| compound | space group | functional | remark | result |
|---|---|---|---|---|
| N4Ti4Zr | I4/m | DFT-HSE06 | - | electronic density of states near the Fermi level (within about 0.2 eV) 0.370 states/eV per atom |
| AlO4Sr2 | I4/mmm | DFT-r2SCAN | doubtful: the average over energy may be far from the value at the Fermi level itself, and can even change the other way | electronic density of states near the Fermi level (within about 0.2 eV) 1.024 states/eV per atom |
| PdZn2 | P-3m1 | DFT-HSE06 | - | electronic density of states near the Fermi level (within about 0.2 eV) 0.270 states/eV per atom; mean Fermi velocity ⟨v_F⟩ 10.66 10⁵ m/s |
| InNi2Sn | Cmcm | HISS | - | electronic density of states near the Fermi level (within about 0.2 eV) 0.192 states/eV per atom |
| MgZn2Zr | Fm-3m | revTPSS | - | electronic density of states near the Fermi level (within about 0.2 eV) 0.309 states/eV per atom; mean Fermi velocity ⟨v_F⟩ 5.557 10⁵ m/s |
| HfNb2 | Cmcm | DFT-r2SCAN | - | electronic density of states near the Fermi level (within about 0.2 eV) 1.262 states/eV per atom |
| CaInSSe | R3m | r2SCAN+SOC | - | electronic density of states near the Fermi level (within about 0.2 eV) 0.720 states/eV per atom; mean Fermi velocity ⟨v_F⟩ 2.277 10⁵ m/s |
| MoRh2Zn | P4/mmm | LDA (VWN) | - | electronic density of states near the Fermi level (within about 0.2 eV) 0.612 states/eV per atom; mean Fermi velocity ⟨v_F⟩ 5.375 10⁵ m/s |